PET-MAD-S 1.6 (machine-learned potential) gives MgZnO2 (No. 123) (+4.5% shear strain between [001] and [100]) a strain energy of 7.092 meV atom⁻¹ and a shear stress of 5.280 GPa. PET-MAD-S 1.6 (machine-learned potential) gives ScGaN2 (No. 166) (+0.5% biaxial strain in the (0001) plane) a strain energy of 0.861 meV atom⁻¹ and an average in-plane stress (tensile positive) of 2.646 GPa.